OH adsorbed on Rh(211) precovered with 1.7 (MeCp) per nm², 1.78 nm² cell
functional: rev-vdW-DF2
remark: the layer has a lower arrangement that the search missed
minimum adsorbate–surface O–Rh distance: 2.09 Å
adsorbate O–H bond length: 0.98 Å